a shorted capacitor of polar (Pca21) Hf0.5Zr0.5O2 (001) between W(110) electrodes, 8 cation planes thick, ordered alloy, bcc W strained to fit the film, abrupt single-domain model, polarization counted from cubic fluorite, with 1/2 O removed and 1/2 N added for each outermost cation at its top interface, polarized toward the top interface by PBEsol on r2SCAN+rVV10 geometries (remark: not checked against measurements) => out-of-plane electric field in the film (negative if it opposes the polarization) -1.1 MV/cm
amorphous In-Ga-O with In:Ga = 2:1, In atom (neighbours O at 2.06, 2.11, 2.17, 2.18, 2.36 and 2.39 Å; nearest metal Ga at 3.16 Å; 2.43 Å from the defect) at interstitial H (charge +1; as a hydroxyl; nearest metals In at 2.4 Å, In at 2.4 Å, In at 3.0 Å, Ga at 3.1 Å and Ga at 3.1 Å) by r2SCAN ΔSCF (remark: not checked against measurements; a learned potential made the glass; without the cell's charged background, about 0.2 eV higher per unit of positive charge) => core-level In 3d binding-energy shift (relative to its element's mean in the defect-free film) -0.22 eV
initially bare 4H-SiC(11-20), after adsorbing 1.9 Br per nm², 1.07 nm² cell by RPBE//r2SCAN+rVV10 (remark: r2SCAN+rVV10 missed its lab check on level shifts) => shift of the vacuum level from the unmodified surface (against the potential deep in the slab) 0.04 eV
breakdown of CC(CF3)O already adsorbed on rhodium (100) into CF3CO* and adsorbed C by r2SCAN+rVV10//rev-vdW-DF2 (remark: not checked against measurements) => reaction energy (each species adsorbed separately) -1.40 eV
short-circuited TiN(111)/HfO2(001)/TiN(111) capacitor with a polar Pca2_1 film and Ti-terminated electrodes, 8 cation planes thick, rock-salt TiN strained to fit the film, abrupt single-domain model, polarization counted from cubic fluorite, with 1/2 F added for each outermost cation at its top interface by r2SCAN+rVV10 (remark: not checked against measurements; such voltages were far off in lab checks, mostly with the wrong sign) => built-in voltage (top electron barrier minus bottom, at zero displacement field) -0.13 V
In-Ga-Zn oxide (amorphous, 1:1:4 metal atomic ratio), O atom (neighbours Ga at 1.82 Å (which has 3 O), Zn at 1.93 Å (5 O), Zn at 1.94 Å (4 O); 2.26 Å from the defect) at an O vacancy holding one H (charge 0; as H on metal; the missing O was bonded to 2 Ga and 2 Zn; nearest metals Ga at 1.8 Å, Zn at 1.8 Å, Zn at 2.5 Å, Ga at 2.6 Å and Zn at 3.3 Å) by HSE06 on r2SCAN geometries (remark: a learned potential made the glass; it may ionize in a larger cell; this form is never the stable one in HSE06) => net s spin on the atom (in its PAW sphere) 0.004 electrons, net p spin on the atom (in its PAW sphere) 0.082 electrons
NbH4Cl···AlH2Cl product complex formed by gas-phase ligand exchange between NbH3Cl2 and AlH3, singlet state by PW6B95-D3(BJ)//ωB97X-D3(BJ) (remark: not checked against measurements) => enthalpy at 298 K relative to the separated reactants -143.8 kJ/mol
SnS-type monolayer of Sn2STe (Sn and S above, Sn and Te below), optimized from a polar starting geometry by DFT-r2SCAN (remark: not checked against measurements) => effective charge of a metal atom over its polar displacement 4.4 e
aqueous cleavage of the Si-P bond of Si(OH)3-PH2 (a cluster model of phosphorus-doped silicon) by HF, extra explicit waters: 3, etchant: 1 M, mechanism: associative by ωB97M-V/SMD//B3LYP-D4 (remark: this method missed its lab check) => Gibbs energy barrier at 25 °C (largest rise from the reactants or any minimum reached first) 60.7 kJ/mol, log10 of the Eyring rate per bond in s⁻¹ (25 °C, 1 mol/L of etchant) 2.2, log10 of the second-order Eyring rate constant per bond in L mol⁻¹ s⁻¹ (25 °C, dilute limit) 2.2
ordered Hf0.5Zr0.5O2 in P21, Ba at the Hf position, ordered phase of the alloy, optimal growth conditions for incorporation, chemical potentials of -5.74 eV (Ba) and -9.21 eV (Hf) relative to their elemental references by r2SCAN with HSE06 band edges + a polaron self-interaction correction (remark: not converged with the cell's size; not checked against measurements) => formation energy with Fermi level at valence band top (charge -1) 6.66 eV
Si self-diffusion along the Σ9 (114)[1-10] symmetric tilt grain boundary in diamond-cubic Si, q = 0 by DFT-r2SCAN (remark: not checked against measurements; not relaxed in its magnetic state) => activation energy in the easiest direction minus the bulk's -1.58 eV
CrF3(01-12) at its fivefold site, reaction Cr* + 3 F* + 2 HNMe2(g) → Cr vacancy + CrF(NMe2)2(g) + 2 HF(g) at a top Cr atom (originally bonded to 5 F), surface area of 1.27 nm² per cell by RPBE//r2SCAN+rVV10 (remark: r2SCAN+rVV10 missed its lab check on which materials etch; includes a rearrangement of the surface) => overall reaction energy per atom removed 4.10 eV
P-substituted anatase TiO2 with 4 of the Ti atoms replaced and 1 removed in every 16 formula units, most favorable arrangement found, P1 symmetry, no external stress, a ≤ b in the ideal anatase frame by r2SCAN+rVV10 (remark: not checked against measurements; includes local shifts around the defects) => mean polar displacement of Ti along a 0.013 Å, mean polar displacement of Ti along b 0.120 Å, mean polar displacement of Ti along c 0.085 Å, ionic polarization from formal charges 38.2 μC/cm²
monoclinic WO3 in P21/c, Er at the W position by DD-RSH-CAM (remark: this charge state isn't settled) => distance from the Er atom to its nearest neighbour, O (charge +1) 2.10 Å, displacement of the Er atom from the lattice site (charge +1) 0.20 Å, distance from the Er atom to its nearest neighbour, O (charge 0) 2.10 Å, displacement of the Er atom from the lattice site (charge 0) 0.40 Å, distance from the Er atom to its nearest neighbour, O (charge -3) 2.11 Å, displacement of the Er atom from the lattice site (charge -3) 0.10 Å
hexagonal ZnO(0001) in P63mc, wurtzite-type slab 20.9 Å thick, stepped surface with cell edges of 6.48 and 6.48 Å enclosing 60°, for the oxygen atom 0.85 Å deeper than the top atom of one face by DFT-r2SCAN (remark: may depend on the slab's thickness) => Bader charge -1.25 e, shortest O-Zn distance 1.954 Å
ClF3 adsorbate on a clean InP(110) substrate, coverage 0.68 per nm², reacted: split into Cl (on In and P), 2 × F (on In) and F (on P), 3 Cl-F bonds opened by HSE06-D3//r2SCAN+rVV10 (remark: the same calculation in r2SCAN+rVV10 missed its lab check; other products may be lower) => reactive adsorption energy from the gas (negative if exothermic) -8.58 eV
gas-phase protolysis Pt(CH3)3Cp + CH3CH2OH → Pt(CH3CH2O)(CH3)2Cp + CH4 by ωB97M-V//ωB97X-D3(BJ) => Eckart tunneling factor at the highest transition state (100 °C) 4, Eckart tunneling factor at the highest transition state (200 °C) 2.2, Eckart tunneling factor at the highest transition state (300 °C) 1.7, Eckart tunneling factor at the highest transition state (400 °C) 1.4
normal spinel Al2MgO4, W at an interstitial site by DFT-HSE06 (remark: a lower state may be missing; the guest may have taken a host atom's site; this method missed its lab check) => highest stable charge 6 e
Ta at the coincidence interface of Rh(111) with Ti-terminated TiN(111), one solute atom per 1.00 nm², matched at 16:13 surface cells, rotated by 13.9°, TiN strained by -0.4% and -0.4% by DFT-PBEsol (remark: the same calculation in r2SCAN missed its lab check; an idealized interface, with no sites tried inside the TiN; the conductor would break within itself first) => Rice-Wang change in the work of separation per solute atom (negative if embrittling) (solute on the Rh fracture surface) -0.41 eV
perovskite BaZrO3 with 2 N for O and 1 O vacancy in 8 formula units, lowest arrangement found, stress-free, space group Pm by HSE06 on r2SCAN+rVV10 geometries (remark: not checked against measurements) => calculated band gap 3.2 eV
A-La2O3, Cr at the La position, N↑ − N↓ equivalent to 4 μB at q = -1 and 5 μB at q = -2, higher-lying local minimum at q = -1 by HISS (remark: one charge is never the lowest (negative U); the spin is unsure; such values missed their lab check) => relaxation energy (charge -1, from the geometry of charge -2) 1.61 eV, Huang Rhys factor (charge -1, from the geometry of charge -2) 44, effective phonon energy (charge -1, along the -1/-2 configuration coordinate) 33 meV, relaxation energy (charge -2, from the geometry of charge -1) 1.17 eV, Huang Rhys factor (charge -2, from the geometry of charge -1) 46, effective phonon energy (charge -2, along the -1/-2 configuration coordinate) 21 meV
β-Si3N4(0001) surface terminated with 6.0 NH2 and 6.0 NH per nm², band of the antisymmetric N-H stretch of weakly hydrogen-bonded NH2 bonded to Hf and Si (one mode per cell) at the reacting site before the step N-HfCl2(NH2)* + NH3 → N-HfCl(NH2)2* + HCl (earlier: HfCl4 binds at N-H and loses Cl as HCl, then NH3 replaces the grafted group's Cl with NH2, releasing HCl), in-plane cell area of 1.5 nm² by rev-vdW-DF2 (remark: not checked against measurements) => infrared intensity (per cell, field normal to the surface) 6.6 km/mol
Ru(0001) with no preadsorbed species, band of the C-H stretch of CH bonded to two C and Co (5 modes per cell) at the reacting site after the step CoCp(CO)2 → Co(C5H5)(CO)* + CO*, in-plane cell area of 1.0 nm² by r2SCAN+rVV10 (remark: such values missed their lab check in r2SCAN+rVV10; the product may have lower forms) => harmonic wavenumber (intensity-weighted mean) 3225 cm-1, anharmonic wavenumber (Morse estimate) 3099 cm-1, harmonic wavenumber with D in place of H 2394 cm-1
amorphous Ga-Zn-O with Ga:Zn = 1:1, Ga atom (neighbours O at 1.84, 1.84 and 1.86 Å; H at 1.61 Å; nearest metal Zn at 2.85 Å; 1.52 Å from the defect) at an O vacancy holding one H (charge +1; as H on metal; the missing O was bonded to 2 Ga and 1 Zn; nearest metals Ga at 1.5 Å, Ga at 2.1 Å, Zn at 2.3 Å, Ga at 3.3 Å and Ga at 3.4 Å) by LAK on r2SCAN geometries (remark: such values missed their lab check; a learned potential made the glass) => quadrupole coupling C_Q of ⁷¹Ga -11.5 MHz, field-gradient asymmetry η 0.61